r2SCAN+rVV10//rev-vdW-DF2 run on SiH4* → SiH3* + H* on Ni-precovered, Si-terminated NiSi2(111) (15.6 Ni/nm²), cell cross-section 1.15 nm^2 (remark: not checked against measurements) finished: reaction energy for separately adsorbed reactants and products = -0.23 eV
rev-vdW-DF2 run on cyclo[CH(SiI2)CHCHCHCH]* → (Cp)* + SiI2* over ZrSi2(021) with Si termination, indexed with c < a < b (remark: not checked against measurements) finished: reaction energy for separately adsorbed reactants and products = -0.50 eV
rev-vdW-DF2 run on Al(N(CH3)2)(EtCp)(ads) → Al(N(CH3)2)(ads) + EtCp(ads) on RuAl(110) (mixed Al/Ru termination) (remark: this method puts whole depositions too far uphill; an adsorbate's ring lies on the surface, and has nearly left its metal) finished: reaction energy for separately adsorbed reactants and products = -0.20 eV
rev-vdW-DF2 on r2SCAN+rVV10 geometries run on a-SiOC (9 at.% C, H-free, Si42C10O64 supercell), reaction Si-O + H2S → Si-SH + H-O of one molecule with one Si-O bond, attack on the Si of one SiO4 unit, at a 1.67 Å bond selected for a low-lying TS and product, leaving O shared by 2 Si at an angle of 133° (remark: the same calculation in r2SCAN+rVV10 missed its lab check on reaction energies; the glass is a bond-switching model) finished: product-state energy with the free molecule plus empty glass as the zero of energy (negative = more stable) = -0.61 eV
RPBE//rev-vdW-DF2 run on reaction Pt(MeCp)* → Pt(cyclo[C(CH2)CHCHCHCH])* + H* on Pt(111) (remark: this method puts whole depositions too far uphill; an adsorbate's ring lies on the surface, and has nearly left its metal) finished: reaction energy for separately adsorbed reactants and products = 0.84 eV
optB88-vdW//rev-vdW-DF2 run on splitting of surface-bound SiF into adsorbed fluorine and silicon atoms on Rh(100) (remark: not checked against measurements) finished: reaction energy for separately adsorbed reactants and products = 1.41 eV
ωB97M-V//r2SCAN+rVV10 run on LiF (100), ligand transfer F* + Hacac → acac* + HF, which hands acac to a top Li atom (originally bonded to 5 F), 1.18 nm^2 surface supercell (remark: not checked against measurements; other bonds change too) finished: reaction energy to the adsorbed products, referenced to the separated reactants, excluding desorption = 1.30 eV
ωB97M-V//r2SCAN+rVV10 run on α-phase Al2O3(0001) surface after hydroxylation, with an areal density of bridging OH of 15.3 nm⁻², reaction O-H* + (O)2TiCl2* → (O)3TiCl* + HCl (later ligand exchange; following O-H* + TiCl4 → O-TiCl3* + HCl and then O-H* + O-TiCl3* → (O)2TiCl2* + HCl; the grafted Ti is bonded to two O and one OH of the surface), periodic surface cell, 1.37 nm² (remark: not checked against measurements) finished: energy change of reaction, final state = separated products = 1.05 eV